Simulation summary

Compound; System; Method; Remark; Result
reaction Ni(CO)4* → Ni(CO)3* + CO* on Ni-terminated δ-Ni2Si(100) (axes b < a < c) precovered with 5.7 CH3 per nm²; 1.05 nm² cell; r²SCAN+rVV10//rev-vdW-DF2; "the same calculation in rev-vdW-DF2 missed its lab check on clean surfaces' barriers; the layer rearranges into a higher form than its reference, and a lower one may exist; it may split as it lands; the saddle is mainly another motion than the bond's breaking"; forward barrier Ea,fwd, referenced to the adsorbed reactant 0.32 eV
hexagonal La2O3; Sr-Al pair (Sr(La)–Al(La)), charge 0, spin 1/2, about C1 symmetry, nucleus: La with 7 O at 2.35 to 2.76 Å, 2.75 Å from the atom with the most spin; HSE06 hybrid DFT; a lower, rearranged state exists; "Voronoi spin population of the atom -0.006 electrons; p-orbital spin population in the atom's PAW sphere -0.001 electrons; d-projected spin magnetization within the atom's PAW sphere -0.003 electrons; f-orbital spin population in the atom's PAW sphere -0.001 electrons"
near-surface F out-diffusion in Mo(111); the most weakly bound atom of an adsorbed layer of 5.8 F atoms/nm² (3 per cell), with the others left on the surface, from its most stable site 2.15 to 4.3 Å deep to that up to 2.15 Å deep; r²SCAN+rVV10 on rescaled rev-vdW-DF2 geometries; not checked against measurements; overall activation energy (no ZPE) 0.34 eV
baddeleyite-type HfO2; Rh on the Hf site, charge +1, spin 1, about C1 symmetry, nucleus: O with 1 Rh at 2.09 Å and 3 Hf at 2.17 to 2.30 Å, 2.09 Å from the atom with the most spin; DD-PBE0 on HSE06 geometries; -; "¹⁷O A_iso -2.47 MHz; A_dip(¹⁷O) (A∥ = A_iso + 2A_dip) -2.68 MHz; ¹⁷O quadrupolar coupling constant CQ -4.37 MHz; Voronoi spin population of the atom 0.019 electrons"